Simulation summary

compound, system, functional, remark, result
"regular Si–O bond near the SiO2/Si0.5Ge0.5(001) interface, with the Si0.5Ge0.5 strained to Si", "0.8 Å into the amorphous SiO2 from interface 1, total charge 0, reaction: among the atoms of Si-O + H2O, a step that breaks O-H and forms Si-O, Si-O and O-H", RPBE, one path at one site in one model; not checked against measurements, formation energy of the initial state from the neutral site and gas-phase H2O 0.36 eV; relative energy of the final state (zero: separated neutral site and H2O gas molecule) 1.71 eV
a regular Si-N bond near the interface of Si3N4 on Si(001), "1.8 Å into the amorphous Si3N4 from interface 1, total charge 0, reaction: among the atoms of Si-N + H2O, a step that breaks Si-N and O-H and forms Si-O and N-H", hybrid DFT (HSE06), one path at one site in one model; not checked against measurements, formation energy of the initial state from the neutral site and gas-phase H2O 0.46 eV; relative energy of the final state (zero: separated neutral site and H2O gas molecule) 0.21 eV
ordinary Al–O bond near the interface between the Al2O3 film and the Si(001) surface, "1.8 Å into the amorphous Al2O3 from interface 1, the upper (001) face of Si against Al2O3, total charge 0, reaction: Al-O + H2O → Al-OH + H-O", r²SCAN+rVV10, one path at one site in one model; an end point may not be fully relaxed; the path dips below its start; not checked against measurements, formation energy of the initial state from the neutral site and gas-phase H2O -0.34 eV